Computed values

Ca$_6$S$_5$Se (#12), at 2 GPa by HSE06 => calculated lowest direct band-gap energy E$_{dir}$ 3.926 eV
Ba$_3$S$_2$Se (#164) by HSE06 => calculated lowest direct band-gap energy E$_{dir}$ 3.163 eV, harmonic average of the effective mass of holes over crystal directions 0.632 m₀